With r2SCAN, we obtain for near-interface Si dangling bond (back bonds: 2 Si, 1 O) in Al2O3 on Si(001) (0.6 Å into the Si from interface 1, the upper (001) face of Si against Al2O3, total charge 0, reaction: Si-H + HF → Si-F + H2) (remark: one path at one site in one model; only H's modes are counted; not checked against measurements) a zero-point correction to the forward barrier (with hydrogen) of -0.095 eV, a zero-point correction to the forward barrier (with deuterium) of -0.067 eV, a zero-point correction to the reverse barrier (with hydrogen) of -0.015 eV, a zero-point correction to the reverse barrier (with deuterium) of -0.011 eV, a zero-point correction to the reaction energy (with hydrogen) of -0.080 eV and a zero-point correction to the reaction energy (with deuterium) of -0.057 eV.
Calculations on a Zn atom (bonded to 4 O; to 5 O without the defect; 2.41 Å from the defect) at interstitial H (charge -1; as a hydroxyl; nearest metals Zn at 2.4 Å, Zn at 2.4 Å, Zn at 2.4 Å, Zn at 2.9 Å and Zn at 3.0 Å) in amorphous InGaZnO4 (a-InGaZnO4) with LAK on r²SCAN geometries (remark: such values missed their lab check; a learned potential made the glass; metals trap two of the electrons, and in HSE06 such forms are almost never as stable as charge +1; includes a lasting rearrangement of the glass; the sign means little, as η is near 1) yield a quadrupole coupling C_Q of ⁶⁷Zn of -16.4 MHz.
Calculations on the reaction O-ZrCl3* + H2O + H2O → O-ZrCl2(OH)* + HCl + H2O (co-reactant's ligand exchange; following O-H* + ZrCl4 → O-ZrCl3* + HCl; the grafted Zr is bonded to one O and one OH of the surface) on α-cristobalite SiO2(101) with 4.9 Q3 silanols (single Si-OH) per nm² (1.63 nm² cell) with r²SCAN+rVV10 yield a Bader charge of the reacting Zr atom at the transition state of 2.58 e and a Bader charge of the reacting Cl atom at the transition state of -0.58 e.
With r2SCAN, we obtain for the carbon-gallium pair (C_O–Ga_In) in cubic In2O3 (charge +2, on the In site with 6 O at 2.13 to 2.23 Å) a Bader charge of In (one atom 3.4 Å from the defect's centre) of 1.91 e, a Bader charge of O (mean over 2 atoms 3.5 Å from the defect's centre) of -1.28 e, a Bader charge of In (one atom 3.6 Å from the defect's centre) of 1.90 e, a Bader charge of O (one atom 3.7 Å from the defect's centre) of -1.27 e, a Bader charge of In (mean over 2 atoms 3.8 Å from the defect's centre) of 1.92 e and a Bader charge of O (one atom 4.0 Å from the defect's centre) of -1.29 e.
Calculations on the reaction O-H* + AlMe3 → O-AlMe2* + CH4 (AlMe3 = trimethylaluminium) on a-HfO2 (6.7 OH/nm²) (1.19 nm² cell, gas at 10 Pa) with transition-state theory on optB88-vdW//r²SCAN+rVV10 (remark: r2SCAN+rVV10 missed its lab check on sticking probabilities; one patch of a glass that a learned potential made) yield a Arrhenius activation energy of the reaction from the adsorbed state (250 °C) of 0.25 eV, a log10 of the rate constant of the reaction from the adsorbed state in s⁻¹ (250 °C) of 10.7, a log10 of the reverse rate constant in s⁻¹ (250 °C) of -7.6 and a log10 of the reaction probability per collision (250 °C) of 0.0.
With r2SCAN, we obtain for an O atom (bonded to 4 In at 2.10 to 2.29 Å) in amorphous In-Ga-Zn-O (In:Ga:Zn = 10:1:1) (defect-free, quenched sample 2) (remark: such values missed their lab check; a learned potential made the glass) a quadrupole coupling C_Q of ¹⁷O of -2.00 MHz and a field-gradient asymmetry η of 0.71.
With PBE0-D3(BJ)//ωB97X-D3(BJ), we obtain for the gas-phase dissociative ionization e⁻ + Ga(O2CH)2 → Ga(O2CH)⁺ + O2CH + 2 e⁻ (remark: not checked against measurements) a thermochemical threshold energy at 0 K of 11.50 eV.
With HISS, we obtain for an O vacancy with added N near the interface of amorphous Al2O3 on amorphous InGaZn4O7 (2.2 Å into the amorphous InGaZn4O7 from interface 1) (remark: one site in one model; a lower structure may be missing; includes a wider rearrangement of the stack; not checked against measurements) a binding energy (positive if bound) relative to a free N atom (charge +2 before and after) of 2.89 eV and a binding energy (positive if bound) relative to a free N atom (Fermi level at mid-gap of amorphous InGaZn4O7) of 2.89 eV.
Calculations on Sn(NH2)3⁻ formation by gas-phase elimination of atomic F from SnF(NH2)3⁻ with ωB97M-V//ωB97X-D3(BJ) (remark: not checked against measurements) yield a dissociation energy at 0 K of 3.54 eV.
With r²SCAN + Boltzmann transport with a constant mean free path, we obtain for orthorhombic PdHfSi (Pnma) (r2SCAN structure, axes b < a < c) (remark: not checked against measurements; its Fermi surface is small, so slight doping could change this greatly) a transverse orbital magnetoresistance Δρ/ρ (averaged over three axes, with field times mean free path at 100 T nm) of 6.0 %, a transverse orbital magnetoresistance Δρ/ρ (averaged over three axes, with field times mean free path at 1000 T nm) of 180 %, a longitudinal orbital magnetoresistance Δρ/ρ (averaged over three axes, with field times mean free path at 100 T nm) of 1.2 % and a longitudinal orbital magnetoresistance Δρ/ρ (averaged over three axes, with field times mean free path at 1000 T nm) of 16 %.
Calculations on hydrogen interstitial migration in cubic Cu (Fm-3m) with RPBE on rescaled r²SCAN geometries (remark: the same calculation in r2SCAN missed its lab check on activation energies) yield a migration barrier for diffusion in three dimensions (without zero-point energy) of 0.32 eV and a migration barrier for diffusion in three dimensions (with zero-point energy from r2SCAN) of 0.36 eV.
With CCSD(T)//PBE0-D3(BJ), we obtain for the gas-phase reaction RuCp(allyl)(CO) + H2 → RuCpH(CO) + propene (remark: not checked against measurements; oxidative addition wasn't searched) an activation enthalpy at 298 K (one step, from separated reactants) of 202.7 kJ/mol.
With r²SCAN-D4//ωB97X-D3(BJ), we obtain for the prereaction complex for gas-phase formation of WO(OOH)Cl3 and HCl from WOCl4 and H2O2 by protonolysis (singlet) (remark: not checked against measurements) an enthalpy at 298 K relative to the separated reactants of -57.8 kJ/mol.
With RPBE//rev-vdW-DF2, we obtain for Rh(CH2CHCH2)(CO)2 adsorbed on the Rh (211) facet (remark: the same calculation in rev-vdW-DF2 missed its lab check on binding energies) a harmonic free energy of adsorption at 10 Pa (200 °C) of -0.91 eV, a harmonic free energy of adsorption at 10 Pa (300 °C) of -0.62 eV and a harmonic free energy of adsorption at 10 Pa (400 °C) of -0.33 eV.
Calculations on the P + V system (two neutral atoms in free space) (lowest electronic state found, spin-unrestricted) with scalar-relativistic r²SCAN yield an expectation value of S² (0.15 Å apart) of 0.00, an expectation value of S² (0.2 Å apart) of 0.00, an expectation value of S² (0.25 Å apart) of 0.00, an expectation value of S² (0.3 Å apart) of 2.00, an expectation value of S² (0.35 Å apart) of 0.00 and an expectation value of S² (0.4 Å apart) of 0.00.
With PBE0-D3(BJ)//ωB97X-D3(BJ), we obtain for the gas-phase dissociative ionization e⁻ + HfCpF2 → HfF2 + Cp⁺ + 2 e⁻ (remark: not checked against measurements; the spin-orbit correction may lower a closed shell slightly too much) a thermochemical threshold energy at 0 K of 12.69 eV.